At the PW6B95-D3(BJ)//ωB97X-D3(BJ) level, gaseous CoH(PF3)3 shows an ET − ES of 20.4 kJ mol⁻¹. According to r2SCAN+rVV10, the band of the antisymmetric Hf-O stretch of O bonded to three Hf and Mo (one mode per cell) at the reacting site after the step MoCl5 → MoCl4* + Cl* on clean monoclinic HfO2(-111) surface (A_cell = 1.3 nm²) (remark: such values missed their lab check in r2SCAN+rVV10; the product may have lower forms; less sure, as it couples to atoms that were held) has an ω_harm of 589 cm⁻¹. According to r2SCAN+rVV10, initially clean ZrN(100) after adsorption of 4.8 O atoms per nm² (A = 0.84 nm² per surface cell) (remark: a rebuilt layer, which a real surface needn't reach; from a provisional projection) has an average O–Zr ICOHP of added O bonded to 2 Zr of -6.73 eV and an average O–Zr ICOBI of added O atoms coordinated to 2 Zr of 0.95. At the PBEsol ΔSCF on r2SCAN geometries level, the B_Si–Cl_C pair in 4H-silicon carbide (4H polytype, charge +2, on the Si site with 4 C at 1.88 to 1.89 Å and the C site with 4 Si at 1.88 to 1.90 Å, atom: B with 3 C at 1.64 to 1.65 Å, part of the defect) (remark: such values missed their lab check, which had only other elements) shows a B 1s core-level binding energy shift relative to substitutional B on the Si site in charge state -1 of 1.68 eV. According to r2SCAN-D4/SMD//B3LYP-D4, HO2⁻ oxidation of the Si-Si bond in SiH3-SiH3, a cluster model of silicon, in water (1 additional explicit water molecule(s), etchant 1 mol/L, stepwise oxidation) (remark: this method missed its lab check; in ωB97M-V/SMD it lies below a neighboring minimum, so is no barrier from that side; with so few waters the separated reactants lie too high, so the etchant seems too reactive) has a G(TS1) − G(separated reactants) for Si–O formation at 25 °C of 23.7 kJ mol⁻¹. According to transition-state theory on r2SCAN+rVV10, the reaction Si-O + H2 → Si-H + H-O of one molecule with one Si-O bond in a-SiO2 after densification (site selected as typical, Si–O distance 1.61 Å, first shell of 4 O for the attacked Si and 2 Si for the leaving O, Si–O–Si = 142°) (remark: not checked against measurements; the glass is a bond-switching model; no tunnelling or back reaction) has a log10 of the pre-exponential factor in s⁻¹ at 900 °C, including the zero-point contribution of 10.3. According to r2SCAN+rVV10, the band of the torsion of CH3 bonded to N (mixed with the skeletal bend at Hf bonded to two Ge and three N; 4 modes per cell) at the reacting site after the step Hf(NMe2)4 → Hf(NMe2)3* + NMe2* on bare Ge(100), with buckled dimers (p(2×2)) (1.3 nm² cell) (remark: the product may have lower forms) has a participation of the named motion in the band of 56 %. According to HSE06 at r2SCAN's lattice, the Ge_C–C_i pair in carbon (Fd-3m) (charge +1, C1 but nearly Cs symmetry, local vibrational mode: the 3rd highest of 3 found about its light atoms, mostly of atoms other than the defect's C) has a harmonic vibrational wavenumber of 1490 cm⁻¹. At the rev-vdW-DF2 level, the reaction Rh(CH2CHCHCH2)(Cp)* → Rh(CH2CHCHCH)(Cp)* + H* on Rh(100) (remark: this method missed its lab check; it probably has a faster way to split) shows an ETS relative to the gas-phase reactant of -3.28 eV. At the PW6B95-D3(BJ)//ωB97X-D3(BJ) level, the pre-reaction complex of the gas-phase protolysis HfCl4 + (CH3)3CNH2 → Hf((CH3)3CNH)Cl3 + HCl (S = 0) (remark: not checked against measurements) shows an enthalpy relative to the separated reactants at 298 K of -97.1 kJ mol⁻¹. At the r2SCAN+rVV10//rev-vdW-DF2 level, the reaction HfCpCl3* + H* → HfCl3* + CpH* on Hf/N-terminated HfN(100) (remark: this method puts whole depositions too far uphill) shows a ΔEr (each adsorbed species calculated separately) of 0.95 eV. According to HSE06 + transition-state theory with r2SCAN prefactors, interstitial H in amorphous In2O3 (in cells of 150 atoms) (structure 3, 150 atoms per cell) (remark: a learned potential made the glass; the activation energy is too high, to judge by measurements on In-Ga-Zn oxides) has an Ea of defect diffusion in charge state +1, 100–400 °C of 1.10 eV and a log10 of the frequency factor D0 for diffusion in cm²/s, charge +1, 100–400 °C of -2.7.